DFT results

At the HSE06 hybrid DFT level, F8InLiMg2 in P2/c shows a theoretical smallest direct band-gap energy Eg,dir of 7.33 eV.
According to r2SCAN meta-GGA, Mg2C3 in C2/m has a heat of formation of 0.11 eV/atom. Experimentally, Mg2C3 (Pnnm) has a formation enthalpy of 79.5 kJ/mol (298 K).
According to r2SCAN meta-GGA, B3BeZr2(22-43) surface in R-3 has a surface energy per unit area of 2.75 J/m2.
According to HSE06 hybrid DFT, pyrochlore Hf2La2O7 in Fd-3m has a theoretical VBM–CBM gap of 5.95 eV. Measurements on Hf2La2O7 (Fd-3m) find a band gap of 5.6 eV (film, photoconductivity).
According to r²SCAN+rVV10, Ta3S in P4/nmm has a heat of formation of -0.53 eV/atom.
At the DFT (PBEsol) level, Sb3Sc6Te6Tl2 in P-31m shows a magnetization M of 0.00 μB per atom.
At the r2SCAN meta-GGA level, Ni8O7 in P-3m1 shows a maximum local moment m_max of 1.57 Bohr magnetons, a magnetisation μ0M of 0.00 T and an E(lowest non-FM order) − E(FM) of -186 meV per magnetic atom.
At the r2SCAN meta-GGA level, Y2Ru3Ga in R-3m shows a heat of formation of -0.46 eV/atom.
At the r2SCAN meta-GGA level, Au2BMg3Pt3(10-10) surface in P-62m shows a workfunction of 4.47 eV.
At the r²SCAN+rVV10 level, the (311) surface of ReSeS in F-43m (remark: may be polar) shows a surface energy per unit area of 1.18 J/m2.
At the r2SCAN meta-GGA level, CsS6Ta2Ti(0001) surface in P-62m shows a workfunction of 1.81 eV.
At the r2SCAN meta-GGA level, In7Pd3 in Im-3m shows an incompressibility of 86 GPa.
At the r2SCAN meta-GGA level, Li2RuSiSr in Cmcm shows a heat of formation of -0.35 eV/atom.
According to r²SCAN+rVV10, Rb2C14Te3 in P1 has a ρ_calc of 3.15 g/cm^3, a decomposition energy ΔEd (compound minus competing phases) of 66 meV atom⁻¹, a cohesive energy of 6.33 eV/atom and a total DOS at the Fermi energy of 0.10 per eV per atom.
According to r²SCAN+rVV10, CsHf6Sb4Si6Te2 in Cmcm has a theoretical VBM–CBM gap of 0.00 eV.
According to r2SCAN meta-GGA, CrB-type RhTh has an incompressibility of 119 GPa.